- rhombohedral RbScTe2 (#166): DFT (LDA) V/N 31.8 Å³ per atom
- rhombohedral InGa4P3Bi2 (#160): MACE-MPA-0 (machine-learned potential) heat of formation -0.14 eV atom⁻¹
- trigonal AgAuNiIn (#156): DFT-r2SCAN V/N 17.0 Å³ per atom
- monoclinic Pt3IrGe4 (#12): MACE-MPA-0 (machine-learned potential) V/N 17.0 Å³ per atom